Computed values

gaseous BaH2, name: barium dihydride by ωB97X-D3(BJ) → Hirshfeld charge of the barium atom 0.75 e, Hirshfeld charge on each H atom -0.38 e